Simulation summary

Q: What does PBEsol on HSE06 geometries give for the aluminum–phosphorus complex (Al_Si–P_Si) in zircon (ZrSiO4) (charge +1, spin 1/2, about Cs symmetry, nucleus: Si with 4 O at 1.63 Å, 3.32 Å from the atom with the most spin)?
A: The local spin population from Voronoi analysis is -0.001 electrons.

Q: What does PBEsol on HSE06 geometries give for a substitutional gold impurity at the zirconium site (Au_Zr) in monoclinic zirconia (space group P21/c) (charge +2, spin 1/2, about C1 symmetry, nucleus: Au with 6 O at 1.96 to 2.07 Å, part of the defect, 2.89 Å from the atom with the most spin)?
A: The local spin population from Voronoi analysis is -0.004 electrons.

Task: estimate the r2SCAN on HSE06 geometries result for the magnesium–zinc complex (Mg_Ga–Zn_Ga) in wurtzite gallium nitride (space group P63mc) (charge 0, spin 1, about Cs symmetry, nucleus: N with 3 Ga at 1.92 to 1.94 Å and 1 Zn at 2.01 Å, 3.22 Å from the atom with the most spin, mean of 2 alike) (remark: probably depends on the cell's size).
Answer: local spin population from Voronoi analysis 0.137 electrons

Task: estimate the PBEsol on HSE06 geometries result for a substitutional molybdenum impurity at the tin site (Mo_Sn) in rutile tin dioxide (charge +1, spin 1/2, about D2h symmetry, nucleus: Sn with 6 O at 2.06 to 2.11 Å, 3.73 Å from the atom with the most spin, mean of 4 alike).
Answer: local spin population from Voronoi analysis 0.002 electrons